[r2SCAN+rVV10//rev-vdW-DF2] the reaction CH2CCH2* → CH2CCH* + H* on N-terminated ε-TaN(10-11) (remark: the same calculation in rev-vdW-DF2 missed its lab check): E_a from the adsorbed reactant = 0.47 eV, apparent activation energy relative to the gas-phase reactant = -3.37 eV
[r2SCAN+rVV10//rev-vdW-DF2] carbon-depositing step CH3C* → CH3* + C* on mixed nickel/silicon-terminated NiSi(111) (remark: the same calculation in rev-vdW-DF2 missed its lab check): E_a from the adsorbed reactant = 2.26 eV
[r2SCAN+rVV10//rev-vdW-DF2] elementary step SiClI3* + * → SiI3* + Cl* on Mo3Si(110) with Si termination (remark: the same calculation in rev-vdW-DF2 missed its lab check; only an estimate, as no saddle converged; further bonds break past the saddle): E_a from the adsorbed reactant = 0.86 eV, apparent activation energy relative to the gas-phase reactant = -1.48 eV
[RPBE//rev-vdW-DF2] the reaction CoCp(CO)2* → Co(cyclo[CCHCHCHCH])(CO)2* + H* on Co(0001) (remark: a lower path, on which other bonds change too, may exist): E_a from the adsorbed reactant = 1.12 eV, apparent activation energy relative to the gas-phase reactant = 0.65 eV
[optB88-vdW//rev-vdW-DF2] fragmentation of surface-bound Ti(CH2)Cl3 into surface-bound TiCl3 and CH2 on the Si-terminated (021) plane of C49-type TiSi2 (a shortest, b longest) (remark: the same calculation in rev-vdW-DF2 missed its lab check): E_a from the adsorbed reactant = 0.40 eV
[r2SCAN+rVV10//rev-vdW-DF2] surface reaction Al(N(CH3)2)2Cl(ads) → Al(N(CH3)2)2(ads) + Cl(ads) on CoAl(110) with mixed Al/Co termination (remark: the same calculation in rev-vdW-DF2 missed its lab check; the barrier may be far too high, as the path may not begin at the reactant's lowest pose; the slab's lower magnetic state isn't used): E_a from the adsorbed reactant = 0.23 eV, apparent activation energy relative to the gas-phase reactant = -2.46 eV
[r2SCAN+rVV10//rev-vdW-DF2] CH3C(CH)CH2(ads) → CH3CCH(ads) + CH2(ads) on Cu(111) (remark: the same calculation in rev-vdW-DF2 missed its lab check): E_a from the adsorbed reactant = 1.52 eV
[RPBE//rev-vdW-DF2] surface reaction Ti(CH3C(CH2)CH3)(CH3)Cl2(ads) → Ti(CH3)Cl2(ads) + CH3C(CH2)CH3(ads) on Al-terminated Al3Ti(110) (remark: the saddle is mainly another motion than the bond's breaking): E_a from the adsorbed reactant = 0.75 eV
[rev-vdW-DF2] reaction MoCp(CO)2(NO)* → Mo(cyclo[CCHCHCHCH])(CO)2(NO)* + H* on Mo(111) (remark: this method missed its lab check; the barrier may be too low, as DFT didn't follow the whole path; it probably has a faster way to split): E_a from the adsorbed reactant = 1.01 eV, apparent activation energy relative to the gas-phase reactant = -4.48 eV
[r2SCAN+rVV10//rev-vdW-DF2] reaction cyclo[CCHCHCHCH]* → cyclo[CCCHCHCH]* + H* on Mo/Si-terminated tetragonal MoSi2(110) (remark: the same calculation in rev-vdW-DF2 missed its lab check): E_a from the adsorbed reactant = 0.55 eV
[r2SCAN+rVV10//rev-vdW-DF2] elementary step CH3CH* → CH2CH* + H* at the Al/Ir-terminated (110) surface of IrAl (remark: the same calculation in rev-vdW-DF2 missed its lab check): E_a from the adsorbed reactant = 0.44 eV
[optB88-vdW//rev-vdW-DF2] reaction RuCl2(CO)2* → RuCl2(CO)* + CO* on Ru/Si-terminated CsCl-type RuSi(110) (remark: the same calculation in rev-vdW-DF2 missed its lab check; further bonds break past the saddle): E_a from the adsorbed reactant = 0.72 eV
[optB88-vdW//rev-vdW-DF2] reaction Ti(N(CH3)2)* → Ti(CH3NCH2)* + H* on N/Ti-terminated TiN(100) (remark: the same calculation in rev-vdW-DF2 missed its lab check; the barrier may be too low, as DFT didn't follow the whole path; the top lies below the separated reactants or products): E_a from the adsorbed reactant = 0.50 eV
[RPBE//rev-vdW-DF2] reaction Sc(acac)2* → Sc(acac)* + acac* on Al/Sc-terminated Al3Sc(111), acac: acetylacetonate (remark: an earlier saddle may be higher): E_a from the adsorbed reactant = 0.06 eV
[optB88-vdW//rev-vdW-DF2] bond scission of adsorbed CH2CHCHCH2 that gives CH2CHCCH2* and H* on iridium (211) (remark: the same calculation in rev-vdW-DF2 missed its lab check): E_a from the adsorbed reactant = 0.93 eV, apparent activation energy relative to the gas-phase reactant = -2.33 eV
[RPBE//rev-vdW-DF2] reaction CH2C* → CH2* + C* on Al-terminated θ-CuAl2(001): E_a from the adsorbed reactant = 1.76 eV
[optB88-vdW//rev-vdW-DF2] scission of TiHBr3* into TiBr3* and H* on γ-TiAl(110) terminated by Al (remark: the same calculation in rev-vdW-DF2 missed its lab check): E_a from the adsorbed reactant = 0.46 eV
[optB88-vdW//rev-vdW-DF2] reaction Si2Cl6* → 2 SiCl3* on Si-terminated NbSi2(10-12) precovered with 3.9 CH3O per nm², 1.53 nm² cell (remark: the same calculation in rev-vdW-DF2 missed its lab check on clean surfaces' barriers; the surface itself rearranges; the layer rearranges into a higher form than its reference, and a lower one may exist; an adsorbed state may be short-lived; only an estimate, as no saddle converged): E_a from the adsorbed reactant = 0.89 eV
[optB88-vdW//rev-vdW-DF2] the reaction CH3NH* → CH3N* + H* on Mo/N-terminated β-Mo2N(001) (remark: the same calculation in rev-vdW-DF2 missed its lab check): E_a from the adsorbed reactant = 1.17 eV
[RPBE//rev-vdW-DF2] reaction Ru(C6H6)(chd)* → Ru(C6H6)* + chd* on Ru(0001) precovered with 1.3 chd per nm², 1.59 nm² cell, chd: 1,3-cyclohexadiene (remark: the search may have missed a lower arrangement of the layer; only an estimate, as no saddle converged; the reactant is unbound in this method, so this means little): E_a from the adsorbed reactant = 3.50 eV
[RPBE//rev-vdW-DF2] CHCHCCHCHCHC(ads) → CCHCHCHC(ads) + C2H2(ads) on Rh(111): E_a from the adsorbed reactant = 1.04 eV
[rev-vdW-DF2] the reaction CoCp2* → Co(cyclo[CCHCHCHCH])(Cp)* + H* on Co/Si-terminated CoSi(100) (remark: this method missed its lab check): E_a from the adsorbed reactant = 0.20 eV, apparent activation energy relative to the gas-phase reactant = -1.22 eV
[rev-vdW-DF2] CH3CHC* dissociation to CH2CHC* + H* on Ni-terminated δ-Ni2Si(100) (cell axes ordered b < a < c) (remark: this method missed its lab check): E_a from the adsorbed reactant = 0.94 eV
[RPBE//rev-vdW-DF2] elementary step CH3NH* → CH3N* + H* at the Hf/N-terminated (100) surface of HfN (remark: the program warned about an electronic state): E_a from the adsorbed reactant = 1.40 eV
[r2SCAN+rVV10//rev-vdW-DF2] the reaction Ti(N(CH3)2)(Cp)* → Ti(Cp)* + N(CH3)2* on Si-terminated TiSi(210) (axes b < c < a) (remark: the same calculation in rev-vdW-DF2 missed its lab check): E_a from the adsorbed reactant = 1.09 eV
[r2SCAN+rVV10//rev-vdW-DF2] bond scission of adsorbed CH3CH(C)NCHCNCCH2 that gives CH3CH(C)NCHCNCCH* and H* on nickel (111) (remark: the same calculation in rev-vdW-DF2 missed its lab check; close to its periodic image, so may depend on the cell's size): E_a from the adsorbed reactant = 0.65 eV
[r2SCAN+rVV10//rev-vdW-DF2] elementary step cyclo[CH(SiCl)CHCHCHCH]* → cyclo[CH(Si)CHCHCHCH]* + Cl* over Si-terminated RhSi(011) (MnP structure, lattice parameters b < a < c) (remark: the same calculation in rev-vdW-DF2 missed its lab check): E_a from the adsorbed reactant = 0.32 eV
[rev-vdW-DF2] the reaction Sc(CH3NC(CH3)NCH2)(Me-amd)* → Sc(Me-amd)* + CH3NC(CH3)NCH2* on Sc/Si-terminated ScSi(010) (axes c < a < b), Me-amd: N,N'-dimethylacetamidinate (remark: this method missed its lab check; the program warned about an electronic state): E_a from the adsorbed reactant = 2.13 eV
[optB88-vdW//rev-vdW-DF2] surface reaction AlI_ad → Al_ad + I_ad on the Al termination of Al3Ta(110) (remark: the same calculation in rev-vdW-DF2 missed its lab check; the surface itself rearranges; the saddle has no imaginary mode on a rigid slab): E_a from the adsorbed reactant = 0.13 eV
[RPBE//rev-vdW-DF2] elementary step SiF3* + * → SiF2* + F* on CoSi2(111) with Si termination: E_a from the adsorbed reactant = 0.70 eV
[optB88-vdW//rev-vdW-DF2] the reaction SiHBr* → SiBr* + H* on Si-terminated tetragonal WSi2(112) (remark: the same calculation in rev-vdW-DF2 missed its lab check; the surface itself rearranges; the barrier may be too low, as DFT didn't follow the whole path): E_a from the adsorbed reactant = 0.62 eV
[r2SCAN+rVV10//rev-vdW-DF2] elementary step CHC* → C2* + H* at the Al/Rh-terminated (110) surface of RhAl (remark: the same calculation in rev-vdW-DF2 missed its lab check): E_a from the adsorbed reactant = 1.19 eV